Task: estimate the r2SCAN+rVV10 result for a 2-atom Ru cluster adsorbed on Si(111) whose top Si atoms each carry one CH3 (remark: this method missed its lab check; reactions weren't searched for, so a lower one may exist).
Answer: energy of the configuration with broken surface bonds relative to the lowest-energy intact one -5.33 eV

Q: What does r2SCAN+rVV10 give for the Ru_3 cluster on α-cristobalite SiO2(101) (4.9 NH2/nm²) (remark: the surface is metastable, as it has a lower form; this method missed its lab check; reactions weren't searched for, so a lower one may exist)?
A: The energy of the configuration with broken surface bonds relative to the lowest-energy intact one is -0.43 eV.